At the r²SCAN+U level, Li4AlCr3O8 in P2/m shows an energy above hull of 2 meV/atom and a density of 4.11 g/cm³.